According to DFT-HSE06, CoCuAl (space group I4mm) has a calculated band gap of 0.00 eV.
At the optB88-vdW level, a (010) thin film of Sr3PdCu (≈8-Å-thick layer with the outermost Sr substituted by Na, indices in the ordered crystal's lattice basis) shows a calculated band gap of 0.00 eV.
At the HSE12 level, a (11-20) film of LaY4Al2 (about 8 Å thick (on the ordered crystal's own axes), with Ga for the outermost Al) shows a calculated band gap of 0.00 eV.
At the r2SCAN+rVV10 level, Sn3WSe8 (space group P-3m1) shows a calculated band gap of 0.00 eV.
At the DFT-PBEsol level, half-Heusler ErNiSb (space group F-43m) shows a calculated band gap of 0.00 eV.
According to DFT-HSE06, the Ni5CuAl4 (1 1 0) surface (space group P4/mmm) (thickness t = 4.1 Å) has a calculated band gap of 0.00 eV.
According to DFT-HSE06, a (100) thin film of TiPt8 (thickness ≈ 8 Å, Rh substituted for the outermost Pt) has a calculated band gap of 0.00 eV.
According to HSEsol, Hf4Se (space group I-42d) has a calculated band gap of 0.00 eV.
According to DFT-HSE06, the Ga3PAs2 (0 1 0) surface (space group Cc) (thickness t = 17.8 Å) has a calculated band gap of 1.57 eV.
According to HSEsol, Fe13Si2 (space group C2/m) has a calculated band gap of 0.00 eV.
According to HSEsol, MnNi4Ge (space group C2/m) has a calculated band gap of 0.00 eV.
According to MVS, the (110) surface of CaYS2 (space group P4/mmm) (8.3 Å film) has a calculated band gap of 0.00 eV.
According to DFT-HSE06, the BaRuV2O8 (10-10) surface (space group P-3m1) (thickness t = 14.3 Å) has a calculated band gap of 0.00 eV.
According to DFT-HSE06, the RuRhNi2 (1 0 0) surface (space group I-4m2) (thickness t = 7.2 Å) has a calculated band gap of 0.00 eV.
According to DFT-HSE06, the Mg3La4Y (1 1 0) surface (space group P4/mmm) (thickness t = 5.4 Å) has a calculated band gap of 0.00 eV.
According to r2SCAN+rVV10+SOC, a sheet of Mo2SeTe3 (space group Pm) (1 layer) has a calculated band gap of 0.00 eV.